Computed values

r2SCAN meta-GGA run on CaSi2 [R-3m], C on Si's site, the 6c Si site whose nearest neighbor is Si at 2.43 Å (remark: not checked against measurements) finished: formation energy relative to the most stable C site in the extreme Ca-rich limit, where a native defect has zero formation energy = 0.78 eV, formation energy relative to the most stable C site in the extreme Si-rich limit, where a native defect has zero formation energy = 0.78 eV, formation energy above that of the most favorable C site, for chemical potentials at the middle of their allowed range = 0.78 eV